CdH2IN (space group Pmma, orthorhombic) by r2SCAN+rVV10 -> average atomic basin volume of cadmium from Bader analysis 18.8 Å^3, average atomic basin volume of nitrogen from Bader analysis 16.4 Å^3, average atomic basin volume of hydrogen from Bader analysis 4.4 Å^3, average atomic basin volume of iodine from Bader analysis 47.9 Å^3
CeRh2Sn (space group Amm2) by r2SCAN -> average Bader charge of Ce 1.39 e, average Bader charge of Rh -0.83 e, average Bader charge of Sn 0.27 e